DFT results

compound  system  method  remark  shortest C(adsorbate)-Ga(surface) bond length [Å]  shortest Ga(adsorbate)-F(surface) bond length [Å]  largest adsorption-induced change in Ga-C bond length [Å]
GaMe3 adsorbed on fluorinated β-Ga2O3(010), with 2.9 terminal F and 8.7 bridging F per nm²  non-dissociative adsorption, θ = 0.73 nm⁻²  r²SCAN+rVV10  partly dissociated, with a bond stretched by over 18%; the surface is metastable, as it has a lower form; at best metastable, as a reacted form is lower in r2SCAN+rVV10  2.05  2.03  0.408